Simulation summary

With r2SCAN ΔSCF, we obtain for Mg on Ga's site next to a vacancy of P in zinc-blende GaP in F-43m (charge +2, atom: P with 3 Ga at 2.32 to 2.36 Å and 1 Mg at 2.41 Å, 2.4 Å from the defect) (remark: such values missed their lab check, which had only other elements; one k-point can split like atoms by about 0.3 eV) a P 2p core-level shift relative to the perfect crystal of 0.01 eV, an initial-state component of the phosphorus 2p XPS chemical shift, referenced to the defect-free host of -0.08 eV and a final-state term of the P 2p CLS (referenced to the defect-free bulk) of 0.09 eV.

With PBEsol ΔSCF on r2SCAN geometries, we obtain for a Sc_In center in zincblende InP (charge 0, atom: P with 1 Sc at 2.55 Å and 3 In at 2.56 Å, 2.5 Å from the defect) (remark: such values missed their lab check, which had only other elements; one k-point can split like atoms by about 0.3 eV) a P 2p core-level shift relative to the perfect crystal of -0.25 eV.